Simulation summary

- RaTa8O14 [Pbam], temperature: 600, bands: hse06, carriers: holes, doping: 19: AMSET without the carriers' screening of phonons (r2SCAN's bands fitted to HSE06's, without spin-orbit coupling) mobility of holes at 600 K by AMSET 1 cm²/(V s), mobility of holes at 600 K by AMSET along the second-best axis 1 cm²/(V s), share of polar phonons in the pure crystal's scattering of holes at 600 K 85 %, rate at which polar phonons scatter holes in the pure crystal at 600 K 223.7 per ps, mobility with 10¹⁹ holes per cm³ at 600 K by AMSET 1 cm²/(V s), conductivity with 10¹⁹ holes per cm³ at 600 K by AMSET 1 S/cm
- ordered Mg0.5Hg0.5Te [R3m]: AMSET without the carriers' screening of phonons (r2SCAN's bands fitted to HSE06's, with spin-orbit coupling) mobility of holes at 600 K by AMSET 24 cm²/(V s), peak power factor with holes at 600 K by AMSET 8.4 μW/(cm K²), Seebeck coefficient with 10¹⁹ holes per cm³ at 600 K by AMSET 328 μV/K, peak figure of merit with holes at 600 K for an assumed lattice 0.33, mobility of holes at 600 K by AMSET along the second-best axis 32 cm²/(V s), rate at which polar phonons scatter holes in the pure crystal at 600 K 153.7 per ps